Computed values

Calculations on theta-Al2O3 (C2/m) with r2SCAN yield a depth of the self-trapped hole's level of 2.08 eV and a hole self-trapping energy of 0.683 eV.

With r2SCAN, we obtain for Ru<sub>3</sub>Ta (Pm-3m) a density of 13.85 g/cm³, an energy above competing phases of 65 meV/atom, a cohesive energy of 6.91 eV/atom and a states at Fermi level of 1.02 per eV per atom.

With RPBE, we obtain for ordered Hf<sub>0.5</sub>Ti<sub>0.5</sub>Rh(102) (P4/mmm) an adsorption energy of CO by RPBE of -1.648 eV.

Calculations on VIn<sub>15</sub>Se<sub>16</sub>S<sub>8</sub> (Cm) with r2SCAN+rVV10 yield a bulk modulus of 20 GPa.

With the study of adsorption in HSE06+D4 (starting from r2SCAN's structures), we obtain for Zr<sub>5</sub>Ge<sub>2</sub>Sb<sub>2</sub>(100) (Cmcm) an adsorption energy of H by HSE06+D4 of -1.22 eV, an adsorption energy of OH by HSE06+D4 of -2.205 eV and an adsorption energy of H less that of OH by HSE06+D4 of 0.98 eV.

With RPBE, we obtain for ReTi<sub>2</sub>B<sub>2</sub>(201) (P4/mbm) an adsorption energy of O by RPBE of -1.957 eV.

With RPBE, we obtain for Ni<sub>5</sub>B<sub>2</sub>(11-1) (C2/c) (no spin) a work function of 4.66 eV.

Calculations on AlSiTe (R-3m) with G0W0@r2SCAN (with r2SCAN's spin-orbit coupling added) yield a theoretical least direct gap by G0W0 with spin-orbit coupling of 2.11 eV and a theoretical excess of the least direct gap over the band gap by G0W0 with spin-orbit coupling of 0.37 eV.

Calculations on NdBrF2 (P21/m) with r2SCAN+rVV10 yield a volume of 18.5 Å³/atom.

Calculations on ordered Mg<sub>0.6</sub>Cd<sub>0.4</sub>Te (R3m) with DD-r2SCANH with spin-orbit coupling yield a theoretical band gap of 2.48 eV.

With r2SCAN, we obtain for Ba5SrO6 (C2/m) a static permittivity that screens a point charge of 48.0.

Calculations on Sn<sub>3</sub>Ti<sub>5</sub>O(11-22) (P6<sub>3</sub>/mcm) (slab: large) with RPBE yield an adsorption energy of F by RPBE of -2.068 eV.

Calculations on rubidium hexatitanate (C2/m) with r2SCAN yield a formation energy of -3.19 eV/atom.

Calculations on Be<sub>17</sub>Zr<sub>2</sub>(01-15) (R-3m) with r2SCAN+rVV10 yield a surface energy of 3.04 J/m2.

Calculations on GaZn<sub>2</sub>Ca (Amm2) with r2SCAN yield a density of 5.28 g/cm³, an energy above competing phases of 44 meV/atom, a cohesive energy of 2.33 eV/atom and a states at Fermi level of 0.32 per eV per atom.

In the lab, ZnWO4 (P2/c) shows a formation enthalpy of -293 kcal/mol, or -2.12 eV/atom (298 K). With PBEsol, we obtain for wolframite-type zinc tungstate a formation energy of -1.99 eV/atom.